Compound, System, Method, Remark, "log10 of net reaction events per site per second at 150 °C, disregarding competing reactions", "log10 of net reaction events per site per second at 250 °C, disregarding competing reactions", "log10 of net reaction events per site per second at 350 °C, disregarding competing reactions"
a-SiO₂ (4.1 OH/nm²), "reaction O-H* + Hf(MeCp)2Me2 → O-Hf(MeCp)2Me* + CH4 (Hf(MeCp)2Me2 = dimethylbis(methylcyclopentadienyl)hafnium) at a full inhibitor layer of acetic acid (bound by AcOH + OH* → C2H3O2* + H2O; 3.4 per nm²), 1.45 nm² cell, gas at 10 Pa", transition-state theory on ωB97M-V//r2SCAN+rVV10, not checked against measurements; a spectator ligand has slipped on or left its metal; one patch of a glass that a learned potential made; the slab has a lower form; with estimated vibrations, -11.6, -9.8, -8.6